Calculated properties

GGA-PBEsol gives the (110) surface of Ir2Co2NiAl5 [P2/m] (10.6 Å film) a surface energy σ of 2.79 J/m^2. GGA-PBEsol predicts that the (110) surface plane of tetragonal Pt2PdCu3 [P4/mmm] (thickness t = 5.8 Å) has a surface energy σ of 2.06 J/m^2. DFT-LDA gives the (11-20) surface plane of rhombohedral Rh3Cu [R-3m] (thickness t = 4.0 Å) (remark: doubtful: it includes the strain energy of another functional's geometry) a surface energy σ of 2.98 J/m^2. r²SCAN+D3(BJ) predicts that the (11-20) surface plane of trigonal Ti3VAl2N2 [P3m1] (thickness t = 4.4 Å) has a surface energy σ of 2.68 J/m^2. r²SCAN gives the (100) surface plane of tetragonal ThOsSi3 [I4mm] (thickness t = 6.3 Å) a surface energy σ of 1.60 J/m^2. MEAM (force field) gives the (11-20) surface plane of rhombohedral Fe3Co3Ni [R3m] (thickness t = 6.2 Å) a surface energy σ of 2.20 J/m^2. EAM (force field) predicts that the (0001) surface plane of rhombohedral Ti3W4 [R-3m] (thickness t = 19.0 Å) has a surface energy σ of 3.50 J/m^2. HISS predicts that the (10-10) surface plane of hexagonal Mg3Y3CuZn2 [P-62m] (thickness t = 6.4 Å) (remark: doubtful: it includes the strain energy of another functional's geometry) has a surface energy σ of 1.29 J/m^2. GGA-PBEsol gives the (010) surface of Hf3P [Cmcm] (5.1 Å film) a surface energy σ of 2.05 J/m^2. r²SCAN+D3(BJ)-ATM predicts that the (100) surface plane of orthorhombic Sr6Zn5Al [Cmmm] (thickness t = 8.1 Å) has a surface energy σ of 0.71 J/m^2. GGA-PBEsol gives the (010) surface plane of orthorhombic Cd2ZnS2Te [Imm2] (thickness t = 6.3 Å) a surface energy σ of 0.42 J/m^2. GGA-PBEsol predicts that the (100) surface plane of orthorhombic RbAuSe [Cmcm] (thickness t = 13.5 Å) has a surface energy σ of 0.17 J/m^2. HSE gives the (11-20) surface of Mg6Y2Zr [P6/mmm] (8.9 Å film) (remark: doubtful: it includes the strain energy of another functional's geometry) a surface energy σ of 0.98 J/m^2. r²SCAN predicts that the (010) surface plane of monoclinic YC [C2/m] (thickness t = 8.7 Å) has a surface energy σ of 1.51 J/m^2. PET-MAD-S 1.6 (machine-learned potential) predicts that the (10-10) surface plane of Hf2AlC MAX phase (thickness t = 11.2 Å) has a surface energy σ of 2.68 J/m^2. HSE gives the (010) surface of NaNiO2 [Pmmn] (9.0 Å film) (remark: doubtful: it includes the strain energy of another functional's geometry) a surface energy σ of -0.10 J/m^2.